optB88-vdW//rev-vdW-DF2 predicts that SiBr<sub>3</sub>(ads) → SiBr<sub>2</sub>(ads) + Br(ads) on Si-terminated tetragonal MoSi<sub>2</sub>(112) (remark: not checked against measurements) has a reaction energy at infinite separation of the adsorbed species of -0.36 eV. RPBE//rev-vdW-DF2 predicts that the reaction Ti(CH3CH(CH3)O)2N* + H* → Ti(CH3CH(CH3)O)N* + CH3CH(CH3)OH* on N/Ti-terminated TiN(100) (remark: the saddle is only one stage's, and another may be higher; DFT didn't follow the whole path) has an activation barrier with respect to the separately adsorbed reactants of 1.73 eV. transition-state theory on r2SCAN+rVV10 predicts that the reaction [C4H12NSi]* + Ru(chd)(CO)3 → [C4H12NSi]Ru(chd)(CO)2* + CO (Ru(chd)(CO)3 = tricarbonyl(1,3-cyclohexadiene)ruthenium) at a full inhibitor layer of bis(dimethylamino)dimethylsilane (bound by SiMe2(NMe2)2 + H* → SiC4H12N* + C2H7N; 2.1 per nm²) on amorphous SiO2 with 4.1 OH per nm² (1.45 nm² cell, gas at 10 Pa) (remark: not checked against measurements; an unconfirmed saddle; one patch of a glass that a learned potential made; the slab has a lower form; with estimated vibrations) has an E<sub>a</sub>(from adsorbed state, 250 °C) in the Arrhenius rate law of 1.94 eV, a log10(A / s⁻¹) for the reaction from the adsorbed state at 250 °C of 13.9, a log10 of the surface reaction rate constant relative to the adsorbed state, k in s⁻¹, T = 250 °C of -4.7, a log10 of the backward rate constant (s⁻¹) at 250 °C of 7.9 and a log10 of the reactive sticking probability at 250 °C of -16.8. rev-vdW-DF2 gives NH-precovered Mo(110) (5.3 NH per nm²) with adsorbed MoOCl<sub>4</sub> (surface cell area 1.12 nm²) (remark: the layer rearranges into a higher form than its reference, and a lower one may exist; a pose with a barely broken bond is lower; an adsorbed state may be short-lived; it may split as it lands) a net QTAIM charge on the adsorbate of -2.37 e, an adsorption-induced work function change of 1.24 eV and a highest-frequency harmonic mode of the adsorbate of 477 cm⁻¹. rev-vdW-DF2 gives an adsorbed layer of C<sub>6</sub>H<sub>6</sub> on Al-terminated Al<sub>3</sub>Ti(110) (surface cell area 1.87 nm²) a work function for an areal density of 2.1 adsorbates per nm² of 3.83 eV and a q<sub>Bader</sub> per adsorbate (average, 2.1 nm⁻²) of -0.06 e. HSE06 hybrid DFT predicts that the C-H pair (C<sub>As</sub>–H<sub>i</sub>) in c-BAs (most stable geometry for each charge state) (remark: not checked against measurements) has a change in charged-state formation energy at E<sub>F</sub> = VBM, q = -1, hydrostatic ΔV/V = -1.5% of -101 meV, a change in charged-state formation energy at E<sub>F</sub> = VBM, q = -1, hydrostatic ΔV/V = +1.5% of 94 meV, a formation energy shift for q = -1 at E<sub>F</sub> = E<sub>V</sub> under -2% in-plane biaxial strain on (001), energetically preferred orientation of -335 meV, a formation energy shift for q = -1 at E<sub>F</sub> = E<sub>V</sub> under +2% in-plane biaxial strain on (001), energetically preferred orientation of -24 meV, a formation enthalpy change of the defect in charge state -1 with uniaxial loading along [110] to -1% strain, preferred orientation, Fermi energy at the valence-band edge of -197 meV and a formation enthalpy change of the defect in charge state -1 with uniaxial loading along [110] to +1% strain, preferred orientation, Fermi energy at the valence-band edge of -80 meV. r2SCAN meta-GGA predicts that interstitial F (F<sub>i</sub>) diffusion in C-type Sc<sub>2</sub>O<sub>3</sub> (path: the lowest for long-range travel, charge -1) (remark: not checked against measurements) has a lowest principal component of the activation elastic dipole tensor, transition state minus the orientation average of the ground state (positive if the crystal expands) of -1.4 eV, a second-largest eigenvalue of the migration dipole tensor P<sub>sad</sub> − ⟨P<sub>gs</sub>⟩, ground state averaged over its orientations, positive sign for dilation of -0.5 eV and a largest principal value of the saddle-point elastic dipole tensor relative to the orientationally averaged ground-state dipole tensor (positive for lattice expansion) of 6.1 eV. r2SCAN meta-GGA predicts that polar orthorhombic (Pca21) ZrO<sub>2</sub> with Sr on 3.12% of the cation sites and compensating vacancies on 1.56% of the O sites ((001) film, -2% biaxial strain, Zr<sub>31</sub>SrO<sub>63</sub> SQS cell, homogeneous polarization switching via Pbcm with O crossing the cation planes) (remark: not checked against measurements) has a barrier height for polarization switching of 124.7 meV per formula unit, a ΔE between final and initial polarization states, E<sub>final</sub> − E<sub>initial</sub>, with dopants kept on their original sites of -0.1 meV per formula unit and a P<sub>s</sub> along c (ΔP/2) of 63.5 μC cm⁻².